Calculated properties

According to r²SCAN+D3(BJ), Ga<sub>2</sub>In<sub>6</sub>Se<sub>5</sub>Te<sub>3</sub> (Pm) (+2% biaxial strain in the (001) plane) has a volume of 31 Å³/atom.